{"formula": "c-silicon", "case": "Tcᵢ, charge -1, spin 1, about Td symmetry, nucleus: Si with 4 Si at 2.35 to 2.36 Å, 5.93 Å from the atom with the most spin, mean of 12 alike", "xc": "PBEsol on HSE06 geometries", "remark": "sensitive to the k-mesh; the isotropic part lacks core polarization", "²⁹Si isotropic hyperfine coupling constant [MHz]": -6.43, "anisotropic ²⁹Si hyperfine constant b (A∥ = a + 2b) [MHz]": -0.35}